manganese iron aluminum boride Mn$_{4}$Fe$_{8}$AlB$_{4}$ [P$\bar{4}$m2, #115] by r²SCAN => incompressibility 179 GPa
potassium lanthanum oxide KLaO$_{2}$ [R$\bar{3}$m, #166] by r²SCAN => incompressibility 71 GPa
potassium tantalum oxide KTaO$_{3}$ [Fd$\bar{3}$m, #227] by r²SCAN => incompressibility 137 GPa; vs experiment: KTaO3 (cubic perovskite, Pm-3m): bulk modulus 235 GPa (adiabatic)
intermetallic Ir$_{4}$Zn$_{2}$GaAl [P4/mmm, #123] by r²SCAN => incompressibility 244 GPa